Within rev-vdW-DF2, SiH₂Cl adsorbed on Si-terminated tetragonal MoSi₂(112) precovered with 4.0 PF₃ per nm² (A = 1.24 nm²) (remark: the surface itself rearranges; the layer rearranges into a lower form than its reference; an adsorbed state may be short-lived; the layer has a lower arrangement that the search missed; the search may have missed a lower arrangement of the layer) is found to have a shortest Si-Si bond length at the adsorbate/surface interface of 2.37 Å, a silicon–hydrogen bond length in the adsorbate of 1.49 Å and a silicon–chlorine bond length in the adsorbate of 2.09 Å.